Computed values

compound & symmetry & case & observed & theory & formation energy [eV/atom] \\
\hline
V2WRu9 & R3m & - & - & r²SCAN & -0.09 \\
monoclinic NbSiBr$_{7}$Cl & C2/m & - & - & r2SCAN+rVV10 & -1.02 \\
orthorhombic Li$_{3}$CuSiO$_{4}$ & Fmm2 & - & - & r²SCAN & -2.14 \\
Zr4SiBi2 & I4/mcm & - & - & GGA-PBE & -0.60 \\
calcite-type chromium(III) borate & - & - & - & r²SCAN & -2.52 \\
rhombohedral Hf$_{2}$Ta$_{2}$N$_{3}$ & R$\bar{3}$m & no spin & - & r²SCAN & -1.45 \\
Cl$_3$FeRb & P6$_3$/mmc, hexagonal & - & - & r²SCAN & -1.61 \\
tetragonal La$_{2}$Mn$_{2}$O$_{2}$S$_{3}$ & I$\bar{4}$m2 & - & - & r²SCAN & -2.40 \\
monoclinic Li$_{5}$Mg$_{4}$Hg & P2/m & - & - & r²SCAN & -0.14 \\
tetragonal mercuric sulfate (HgSO$_{4}$) & I4$_{1}$/amd & - & HgSO4 (Pmn21): formation enthalpy -704.17 kJ/mol (298 K) & r2SCANh & -1.08 \\
orthorhombic lead sulphate (PbSO$_{4}$) & Cmcm & - & PbSO4 (orthorhombic, Pnma): formation enthalpy -920 kJ/mol, or -1.59 eV/atom & r2SCAN+rVV10 & -1.61 \\
β-FeP4 & C2/c & - & - & GGA-PBE & -0.41 \\
tetragonal SrMgMn$_{2}$Ge$_{2}$ & P4/nmm & - & - & r²SCAN & -0.40 \\
cubic ReTeS & F$\bar{4}$3m & - & - & r2SCAN+rVV10 & -0.45 \\
CuAu-type NiPt & - & - & Pt0.5Ni0.5 (alloy, Fm-3m): formation enthalpy -9.264 kJ/mol (298 K, solid solution, from solid Pt and Ni) & r²SCAN & -0.13 \\
monoclinic Na$_{10}$Ba$_{2}$O$_{7}$ & Cm & - & - & r²SCAN & -1.60 \\
tetragonal KFe$_{2}$F$_{5}$ & I4/mmm & - & - & r2SCAN+U & -2.40 \\
cubic Nd$_{2}$PtIn & Fm$\bar{3}$m & - & - & r²SCAN & -0.74 \\
tetradymite-type Bi$_{2}$TeSe$_{2}$ & - & - & formation enthalpy -128 kJ/mol & HSE06+D3 & -0.34 \\
Hf2ZrB6 & P63/mmc & - & - & r²SCAN & -1.07 \\
hexagonal NaAc$_{3}$SnS$_{7}$ & P6$_{3}$ & - & - & r2SCANh & -1.98 \\
ScAlO & P4/nmm & - & - & GGA-PBE & -1.94 \\
BaCo$_2$CsO$_6$ & P4/nmm, tetragonal & - & - & r²SCAN & -1.28 \\
monoclinic La$_{2}$CrOI$_{6}$ & P2$_{1}$/m & - & - & r2SCAN+U & -1.72 \\